DFT (r2SCAN) gives Fe substituting for C in Si2CN4 in Aea2 a net atomic charge of Fe from Bader analysis, defect charge state -3 of 1.12 e. BEEF-vdW on rescaled rev-vdW-DF2 geometries predicts that the Si-terminated ZrSi2(021) surface with one Si atom at 0.4 Å depth replaced by Sn (axes c < a < b) (remark: the same calculation in rev-vdW-DF2 missed its lab check on pure metals) has a ΔE_sub for host + α-Sn(s) → Sn-substituted host + Si(s) of -0.40 eV.